Simulation summary

tetragonal rutile SnO₂, iron substitutional on tin, charge +1, spin 3/2, about D2h symmetry, nucleus: Sn with 6 O at 2.06 to 2.08 Å, 5.74 Å from the atom with the most spin, mean of 8 alike; HSE (remark: the ground state is unsure; the isotropic part lacks core polarization); isotropic ¹¹⁹Sn hyperfine coupling constant A_iso -3.15 MHz; anisotropic part (A∥ − a)/2 of the ¹¹⁹Sn hyperfine interaction -0.12 MHz